{"formula": "amorphous HfAl2O5", "case": "one He atom, at one cell's lowest site, centred 2.44 Å from the nearest atom of the undisturbed glass, closest contact He to O 2.51 Å, at rest", "xc": "r2SCAN+rVV10", "remark": "a learned potential made the glass", "highest harmonic frequency of the guest (host atoms fixed) [cm-1]": 360, "2nd highest harmonic frequency of the guest (host atoms fixed) [cm-1]": 290, "3rd largest harmonic wavenumber of the guest species with the host immobilized [cm-1]": 90}